DFT results

amorphous InGaZnO4 (cooled at 3 K/ps), In atom (neighbours O at 2.07, 2.11 and 2.18 Å; H at 1.70 Å; nearest metal Ga at 3.32 Å; 1.7 Å from the defect) at interstitial H (charge -1; as H on metal; nearest metals In at 1.7 Å, Zn at 2.5 Å, Ga at 2.7 Å, Ga at 2.7 Å and Ga at 3.6 Å) by r²SCAN (remark: such values missed their lab check, which had only other elements; a learned potential made the glass; usually not the lowest form at this charge; includes a lasting rearrangement of the glass) => C_Q(¹¹⁵In) -470 MHz, ηQ 0.34